Compound; Symmetry; System; Functional; Substitutional energy [eV]
BiInTi₄N₂; P-6m2; substitutional O impurity at the N site, on 1 of 8 sublattice sites; PBEsol; -1.01